Relaxed structures from a DFT study of these cases:
- interstitial F in Al (Fm-3m)
- interstitial F next to a vacancy of Al in Al (Fm-3m)

They can include metastable forms and reference structures, such as a clean host or a free molecule. Learned potentials proposed many of the starting structures, and made any amorphous part.

A periodic cell (216 Al and 1 F atoms), relaxed in r2SCAN:
217
Lattice="0 11.9864 11.9864 11.9864 0 11.9864 11.9864 11.9864 0" pbc="T T T"
Al 0.004 0.004 0.004
Al 5.989 5.989 0.004
Al 7.991 7.991 -0.001
Al 9.989 9.989 -0.001
F 2.997 2.997 2.997
Al 6.047 6.047 4.012
Al 8.004 8.004 3.994
Al 9.976 9.976 3.994
Al 11.932 11.932 4.012
Al 4.15 4.15 4.15
Al 13.829 13.829 4.15
Al 5.989 0.004 5.989
Al 6.047 4.012 6.047
Al 0.004 5.989 5.989
Al 4.012 6.047 6.047
Al 8.009 6.005 6.005
Al 6.005 8.009 6.005
Al 9.99 7.99 5.994
Al 7.99 9.99 5.994
Al 11.975 9.971 6.005
Al 13.968 11.932 6.047
Al 9.971 11.975 6.005
Al 11.932 13.968 6.047
Al 15.976 13.99 5.998
Al 13.99 15.976 5.998
Al 7.991 -0.001 7.991
Al 8.004 3.994 8.004
Al 6.005 6.005 8.009
Al 9.99 5.994 7.99
Al -0.001 7.991 7.991
Al 3.994 8.004 8.004
Al 7.994 7.994 7.994
Al 11.986 7.99 7.99
Al 5.994 9.99 7.99
Al 9.985 9.985 7.994
Al 13.986 9.976 8.004
Al 17.981 9.989 7.991
Al 7.99 11.986 7.99
Al 11.975 11.975 8.009
Al 15.984 11.986 7.994
Al 9.976 13.986 8.004
Al 13.981 13.981 8.002
Al 17.98 13.982 7.994
Al 11.986 15.984 7.994
Al 15.985 15.985 8.002
Al 9.989 17.981 7.991
Al 13.982 17.98 7.994
Al 9.989 -0.001 9.989
Al 9.976 3.994 9.976
Al 7.99 5.994 9.99
Al 11.975 6.005 9.971
Al 5.994 7.99 9.99
Al 9.985 7.994 9.985
Al 13.986 8.004 9.976
Al 17.981 7.991 9.989
Al -0.001 9.989 9.989
Al 3.994 9.976 9.976
Al 7.994 9.985 9.985
Al 11.986 9.99 9.99
Al 15.987 9.99 9.99
Al 19.978 9.988 9.988
Al 6.005 11.975 9.971
Al 9.99 11.986 9.99
Al 13.985 11.986 9.992
Al 17.982 11.984 9.991
Al 8.004 13.986 9.976
Al 11.986 13.985 9.992
Al 15.982 13.984 9.992
Al 19.976 13.979 9.99
Al 9.99 15.987 9.99
Al 13.984 15.982 9.992
Al 17.98 15.981 9.992
Al 7.991 17.981 9.989
Al 11.984 17.982 9.991
Al 15.981 17.98 9.992
Al 9.988 19.978 9.988
Al 13.979 19.976 9.99
Al 11.932 4.012 11.932
Al 13.968 6.047 11.932
Al 4.012 11.932 11.932
Al 6.047 13.968 11.932
Al 9.971 6.005 11.975
Al 7.99 7.99 11.986
Al 11.975 8.009 11.975
Al 15.984 7.994 11.986
Al 6.005 9.971 11.975
Al 9.99 9.99 11.986
Al 13.985 9.992 11.986
Al 17.982 9.991 11.984
Al 8.009 11.975 11.975
Al 11.988 11.988 11.988
Al 15.982 11.986 11.986
Al 19.975 11.984 11.984
Al 9.992 13.985 11.986
Al 13.985 13.985 11.987
Al 17.98 13.984 11.986
Al 21.972 13.982 11.986
Al 7.994 15.984 11.986
Al 11.986 15.982 11.986
Al 15.981 15.981 11.987
Al 19.974 15.981 11.986
Al 9.991 17.982 11.984
Al 13.984 17.98 11.986
Al 17.978 17.978 11.988
Al 11.984 19.975 11.984
Al 15.981 19.974 11.986
Al 13.982 21.972 11.986
Al 13.829 4.15 13.829
Al 4.15 13.829 13.829
Al 11.932 6.047 13.968
Al 15.976 5.998 13.99
Al 9.976 8.004 13.986
Al 13.981 8.002 13.981
Al 17.98 7.994 13.982
Al 8.004 9.976 13.986
Al 11.986 9.992 13.985
Al 15.982 9.992 13.984
Al 19.976 9.99 13.979
Al 6.047 11.932 13.968
Al 9.992 11.986 13.985
Al 13.985 11.987 13.985
Al 17.98 11.986 13.984
Al 21.972 11.986 13.982
Al 8.002 13.981 13.981
Al 11.987 13.985 13.985
Al 15.981 13.985 13.985
Al 19.974 13.984 13.984
Al 23.968 13.99 13.99
Al 5.998 15.976 13.99
Al 9.992 15.982 13.984
Al 13.985 15.981 13.985
Al 17.979 15.981 13.985
Al 21.964 15.985 13.981
Al 7.994 17.98 13.982
Al 11.986 17.98 13.984
Al 15.981 17.979 13.985
Al 19.974 17.98 13.985
Al 9.99 19.976 13.979
Al 13.984 19.974 13.984
Al 17.98 19.974 13.985
Al 11.986 21.972 13.982
Al 15.985 21.964 13.981
Al 13.99 23.968 13.99
Al 13.99 5.998 15.976
Al 11.986 7.994 15.984
Al 15.985 8.002 15.985
Al 9.99 9.99 15.987
Al 13.984 9.992 15.982
Al 17.98 9.992 15.981
Al 7.994 11.986 15.984
Al 11.986 11.986 15.982
Al 15.981 11.987 15.981
Al 19.974 11.986 15.981
Al 5.998 13.99 15.976
Al 9.992 13.984 15.982
Al 13.985 13.985 15.981
Al 17.979 13.985 15.981
Al 21.964 13.981 15.985
Al 8.002 15.985 15.985
Al 11.987 15.981 15.981
Al 15.981 15.981 15.981
Al 19.974 15.982 15.982
Al 23.968 15.976 15.976
Al 9.992 17.98 15.981
Al 13.985 17.979 15.981
Al 17.98 17.98 15.982
Al 21.972 17.98 15.984
Al 11.986 19.974 15.981
Al 15.982 19.974 15.982
Al 19.976 19.976 15.987
Al 13.981 21.964 15.985
Al 17.98 21.972 15.984
Al 15.976 23.968 15.976
Al 9.989 7.991 17.981
Al 13.982 7.994 17.98
Al 7.991 9.989 17.981
Al 11.984 9.991 17.982
Al 15.981 9.992 17.98
Al 9.991 11.984 17.982
Al 13.984 11.986 17.98
Al 17.978 11.988 17.978
Al 7.994 13.982 17.98
Al 11.986 13.984 17.98
Al 15.981 13.985 17.979
Al 19.974 13.985 17.98
Al 9.992 15.981 17.98
Al 13.985 15.981 17.979
Al 17.98 15.982 17.98
Al 21.972 15.984 17.98
Al 11.988 17.978 17.978
Al 15.982 17.98 17.98
Al 19.975 17.982 17.982
Al 13.985 19.974 17.98
Al 17.982 19.975 17.982
Al 15.984 21.972 17.98
Al 9.988 9.988 19.978
Al 13.979 9.99 19.976
Al 11.984 11.984 19.975
Al 15.981 11.986 19.974
Al 9.99 13.979 19.976
Al 13.984 13.984 19.974
Al 17.98 13.985 19.974
Al 11.986 15.981 19.974
Al 15.982 15.982 19.974
Al 19.976 15.987 19.976
Al 13.985 17.98 19.974
Al 17.982 17.982 19.975
Al 15.987 19.976 19.976
Al 19.978 19.978 19.978
Al 13.982 11.986 21.972
Al 11.986 13.982 21.972
Al 15.985 13.981 21.964
Al 13.981 15.985 21.964
Al 17.98 15.984 21.972
Al 15.984 17.98 21.972
Al 13.99 13.99 23.968
Al 15.976 15.976 23.968

A periodic cell (215 Al and 1 F atoms), relaxed in r2SCAN:
216
Lattice="0 11.9864 11.9864 11.9864 0 11.9864 11.9864 11.9864 0" pbc="T T T"
Al 6.003 6.003 0
Al 8.007 8.007 0.004
Al 10.028 10.028 0.015
F 0.899 0.899 0.899
Al 5.986 3.99 1.994
Al 3.99 5.986 1.994
Al 7.987 5.991 1.998
Al 5.991 7.987 1.998
Al 9.986 7.984 2.001
Al 7.984 9.986 2.001
Al 5.986 1.994 3.99
Al 3.979 3.979 3.979
Al 7.988 3.995 3.995
Al 1.994 5.986 3.99
Al 5.986 5.986 3.993
Al 9.986 5.991 3.995
Al 3.995 7.988 3.995
Al 7.984 7.984 3.997
Al 11.986 7.99 3.994
Al 5.991 9.986 3.995
Al 9.984 9.984 4.005
Al 7.99 11.986 3.994
Al 11.983 11.983 3.996
Al 13.962 13.962 3.976
Al 6.003 0 6.003
Al 3.99 1.994 5.986
Al 7.987 1.998 5.991
Al 1.994 3.99 5.986
Al 5.986 3.993 5.986
Al 9.986 3.995 5.991
Al 0 6.003 6.003
Al 3.993 5.986 5.986
Al 7.988 5.991 5.991
Al 11.982 5.992 5.992
Al 1.998 7.987 5.991
Al 5.991 7.988 5.991
Al 9.988 7.988 5.993
Al 13.984 7.982 6.002
Al 3.995 9.986 5.991
Al 7.988 9.988 5.993
Al 11.985 9.986 5.997
Al 5.992 11.982 5.992
Al 9.986 11.985 5.997
Al 13.983 11.982 5.997
Al 7.982 13.984 6.002
Al 11.982 13.983 5.997
Al 8.007 0.004 8.007
Al 5.991 1.998 7.987
Al 9.986 2.001 7.984
Al 3.995 3.995 7.988
Al 7.984 3.997 7.984
Al 11.986 3.994 7.99
Al 1.998 5.991 7.987
Al 5.991 5.991 7.988
Al 9.988 5.993 7.988
Al 13.984 6.002 7.982
Al 0.004 8.007 8.007
Al 3.997 7.984 7.984
Al 7.988 7.988 7.988
Al 11.984 7.992 7.992
Al 15.987 7.994 7.994
Al 2.001 9.986 7.984
Al 5.993 9.988 7.988
Al 9.986 9.986 7.993
Al 13.985 9.988 7.993
Al 17.99 9.994 7.998
Al 3.994 11.986 7.99
Al 7.992 11.984 7.992
Al 11.985 11.985 7.991
Al 15.984 11.986 7.991
Al 6.002 13.984 7.982
Al 9.988 13.985 7.993
Al 13.983 13.983 7.989
Al 7.994 15.987 7.994
Al 11.986 15.984 7.991
Al 9.994 17.99 7.998
Al 10.028 0.015 10.028
Al 7.984 2.001 9.986
Al 5.991 3.995 9.986
Al 9.984 4.005 9.984
Al 3.995 5.991 9.986
Al 7.988 5.993 9.988
Al 11.985 5.997 9.986
Al 2.001 7.984 9.986
Al 5.993 7.988 9.988
Al 9.986 7.993 9.986
Al 13.985 7.993 9.988
Al 17.99 7.998 9.994
Al 0.015 10.028 10.028
Al 4.005 9.984 9.984
Al 7.993 9.986 9.986
Al 11.986 9.989 9.989
Al 15.984 9.99 9.99
Al 19.987 9.998 9.998
Al 5.997 11.985 9.986
Al 9.989 11.986 9.989
Al 13.983 11.986 9.988
Al 17.978 11.988 9.99
Al 7.993 13.985 9.988
Al 11.986 13.983 9.988
Al 15.981 13.984 9.986
Al 9.99 15.984 9.99
Al 13.984 15.981 9.986
Al 7.998 17.99 9.994
Al 11.988 17.978 9.99
Al 9.998 19.987 9.998
Al 7.99 3.994 11.986
Al 11.983 3.996 11.983
Al 5.992 5.992 11.982
Al 9.986 5.997 11.985
Al 13.983 5.997 11.982
Al 3.994 7.99 11.986
Al 7.992 7.992 11.984
Al 11.985 7.991 11.985
Al 15.984 7.991 11.986
Al 5.997 9.986 11.985
Al 9.989 9.989 11.986
Al 13.983 9.988 11.986
Al 17.978 9.99 11.988
Al 3.996 11.983 11.983
Al 7.991 11.985 11.985
Al 11.985 11.985 11.985
Al 15.982 11.987 11.987
Al 19.972 11.989 11.989
Al 5.997 13.983 11.982
Al 9.988 13.983 11.986
Al 13.982 13.982 11.985
Al 17.973 13.984 11.986
Al 21.959 13.986 11.986
Al 7.991 15.984 11.986
Al 11.987 15.982 11.987
Al 15.982 15.982 11.985
Al 9.99 17.978 11.988
Al 13.984 17.973 11.986
Al 11.989 19.972 11.989
Al 13.986 21.959 11.986
Al 13.962 3.976 13.962
Al 7.982 6.002 13.984
Al 11.982 5.997 13.983
Al 6.002 7.982 13.984
Al 9.988 7.993 13.985
Al 13.983 7.989 13.983
Al 7.993 9.988 13.985
Al 11.986 9.988 13.983
Al 15.981 9.986 13.984
Al 5.997 11.982 13.983
Al 9.988 11.986 13.983
Al 13.982 11.985 13.982
Al 17.973 11.986 13.984
Al 21.959 11.986 13.986
Al 3.976 13.962 13.962
Al 7.989 13.983 13.983
Al 11.985 13.982 13.982
Al 15.979 13.983 13.983
Al 19.958 13.992 13.992
Al 9.986 15.981 13.984
Al 13.983 15.979 13.983
Al 17.976 15.984 13.984
Al 21.937 16.02 13.999
Al 11.986 17.973 13.984
Al 15.984 17.976 13.984
Al 13.992 19.958 13.992
Al 16.02 21.937 13.999
Al 11.986 21.959 13.986
Al 23.845 14.052 14.052
Al 14.052 23.845 14.052
Al 7.994 7.994 15.987
Al 11.986 7.991 15.984
Al 9.99 9.99 15.984
Al 13.984 9.986 15.981
Al 7.991 11.986 15.984
Al 11.987 11.987 15.982
Al 15.982 11.985 15.982
Al 9.986 13.984 15.981
Al 13.983 13.983 15.979
Al 17.976 13.984 15.984
Al 21.937 13.999 16.02
Al 11.985 15.982 15.982
Al 15.983 15.983 15.983
Al 19.962 15.994 15.994
Al 23.956 16.004 16.004
Al 13.984 17.976 15.984
Al 17.981 17.981 15.985
Al 21.968 17.993 15.993
Al 15.994 19.962 15.994
Al 13.999 21.937 16.02
Al 17.993 21.968 15.993
Al 16.004 23.956 16.004
Al 9.994 7.998 17.99
Al 7.998 9.994 17.99
Al 11.988 9.99 17.978
Al 9.99 11.988 17.978
Al 13.984 11.986 17.973
Al 11.986 13.984 17.973
Al 15.984 13.984 17.976
Al 13.984 15.984 17.976
Al 17.981 15.985 17.981
Al 21.968 15.993 17.993
Al 15.985 17.981 17.981
Al 19.978 17.986 17.986
Al 17.986 19.978 17.986
Al 15.993 21.968 17.993
Al 9.998 9.998 19.987
Al 11.989 11.989 19.972
Al 13.992 13.992 19.958
Al 15.994 15.994 19.962
Al 17.986 17.986 19.978
Al 19.982 19.982 19.982
Al 16.02 13.999 21.937
Al 13.999 16.02 21.937
Al 13.986 11.986 21.959
Al 11.986 13.986 21.959
Al 17.993 15.993 21.968
Al 15.993 17.993 21.968
Al 14.052 14.052 23.845
Al 16.004 16.004 23.956
